DFT results

gaseous RuOI2, name: diiodooxoruthenium | ωB97M-V//ωB97X-D3(BJ) (remark: not checked against measurements; a ground state's spin is unsure; probably a little low, as the bonds to iodine come out too short) | vertical electron affinity: 3.01 eV
gaseous IF6, name: iodine hexafluoride | ωB97M-V//ωB97X-D3(BJ) (remark: not checked against measurements) | vertical electron affinity: 4.10 eV | adiabatic electron affinity: 5.18 eV | anion vertical detachment energy: 5.97 eV
gaseous AlH3, name: aluminium trihydride | ωB97M-V//ωB97X-D3(BJ) (remark: not checked against measurements) | vertical electron affinity: 0.10 eV | adiabatic electron affinity: 0.25 eV | anion vertical detachment energy: 0.82 eV
gaseous Mo(CO)(NO), name: carbonyl(nitrosyl)molybdenum | ωB97M-V//ωB97X-D3(BJ) (remark: not checked against measurements; the double hybrid and the other functionals disagree; a ground state's spin is unsure; spin-contaminated) | vertical electron affinity: 1.12 eV | adiabatic electron affinity: 1.17 eV
gaseous PhCHO, name: benzaldehyde | ωB97M-V//ωB97X-D3(BJ) (remark: not checked against measurements) | vertical electron affinity: 0.06 eV | anion vertical detachment energy: 0.57 eV
gaseous Hhfac, name: hexafluoroacetylacetone (enol) | r2SCAN-D4//ωB97X-D3(BJ) (remark: not checked against measurements) | vertical electron affinity: 1.16 eV | anion vertical detachment energy: 2.07 eV
gaseous Si(SiH3)F, name: fluoro(silyl)silicon | B2GP-PLYP-D3(BJ)//ωB97X-D3(BJ) (remark: not checked against measurements) | vertical electron affinity: 1.09 eV | adiabatic electron affinity: 1.26 eV | anion vertical detachment energy: 1.42 eV
gaseous W(CO)(N2), name: carbonyl(dinitrogen)tungsten | CCSD(T)//ωB97X-D3(BJ) (remark: not checked against measurements; a ground state's spin is unsure; lacks the spin-orbit correction; not a one-electron transition, so may not be a spectrum's first strong band) | vertical electron affinity: 1.05 eV
gaseous CClBr, name: bromochloromethylene | PBE0-D3(BJ)//ωB97X-D3(BJ) (remark: not checked against measurements) | vertical electron affinity: 1.51 eV | adiabatic electron affinity: 1.86 eV | anion vertical detachment energy: 2.22 eV
gaseous Nb(NtBu)Br2, name: dibromo(tert-butylimido)niobium | ωB97M-V//ωB97X-D3(BJ) (remark: not checked against measurements; spin-contaminated) | vertical electron affinity: 1.54 eV
gaseous Ru(allyl), name: (allyl)ruthenium | r2SCAN-D4//ωB97X-D3(BJ) (remark: not checked against measurements; lacks the spin-orbit correction) | vertical electron affinity: 0.47 eV
gaseous CdI2, name: cadmium diiodide | CCSD(T)//ωB97X-D3(BJ) (remark: not checked against measurements; probably a little low, as the bonds to iodine come out too short) | vertical electron affinity: 0.68 eV | anion vertical detachment energy: 2.44 eV
gaseous Ni(N2), name: (dinitrogen)nickel | r2SCAN-D4//ωB97X-D3(BJ) (remark: not checked against measurements; the double hybrid and the other functionals disagree) | vertical electron affinity: 0.94 eV | adiabatic electron affinity (the anion is in loosely held pieces): 0.23 eV
gaseous MnCl(CO)3, name: tricarbonylchloromanganese | B2GP-PLYP-D3(BJ)//ωB97X-D3(BJ) (remark: not checked against measurements; spin-contaminated) | vertical electron affinity: 1.07 eV | adiabatic electron affinity: 1.34 eV
gaseous BCl2I, name: dichloroiodoborane | PBE0-D3(BJ)//ωB97X-D3(BJ) (remark: not checked against measurements) | vertical electron affinity: 0.37 eV | adiabatic electron affinity: 0.90 eV | anion vertical detachment energy: 1.94 eV
gaseous OsO4, name: osmium tetroxide | CCSD(T)//ωB97X-D3(BJ) (remark: not checked against measurements; a large triples correction) | vertical electron affinity: 1.55 eV | anion vertical detachment energy: 2.22 eV
gaseous Ni(EtCp)2, name: bis(ethylcyclopentadienyl)nickel | B2GP-PLYP-D3(BJ)//ωB97X-D3(BJ) (remark: not checked against measurements) | vertical electron affinity: 0.61 eV | adiabatic electron affinity (the anion is rearranged): 1.21 eV | anion vertical detachment energy (the anion is rearranged): 2.29 eV
gaseous WCl5(SH), name: pentachloro(sulfanyl)tungsten | ωB97M-V//ωB97X-D3(BJ) (remark: not checked against measurements; far from the other functionals) | vertical electron affinity: 3.98 eV | adiabatic electron affinity: 4.31 eV | anion vertical detachment energy: 4.52 eV
gaseous GeI2, name: diiodogermylene | r2SCAN-D4//ωB97X-D3(BJ) (remark: not checked against measurements; probably a little low, as the bonds to iodine come out too short) | vertical electron affinity: 1.66 eV | anion vertical detachment energy: 1.97 eV
gaseous FeCl2(CO), name: carbonyldichloroiron | B2GP-PLYP-D3(BJ)//ωB97X-D3(BJ) (remark: not checked against measurements; spin-contaminated; an electronic state is unsure) | vertical electron affinity: 1.01 eV
gaseous MoCl2I, name: dichloroiodomolybdenum | B2GP-PLYP-D3(BJ)//ωB97X-D3(BJ) (remark: not checked against measurements; probably a little low, as the bonds to iodine come out too short) | vertical electron affinity: 1.91 eV | anion vertical detachment energy: 3.03 eV
gaseous Si3Cl8, name: octachlorotrisilane | ωB97M-V//ωB97X-D3(BJ) (remark: not checked against measurements) | vertical electron affinity: 0.39 eV | anion vertical detachment energy: 2.70 eV
gaseous RuH(PF3), name: hydrido(trifluorophosphine)ruthenium | ωB97M-V//ωB97X-D3(BJ) (remark: not checked against measurements; spin-contaminated) | vertical electron affinity: 0.73 eV
gaseous HfI(NMe2), name: (dimethylamido)iodohafnium | ωB97M-V//ωB97X-D3(BJ) (remark: not checked against measurements; probably a little low, as the bonds to iodine come out too short) | vertical electron affinity: 0.54 eV | anion vertical detachment energy: 0.87 eV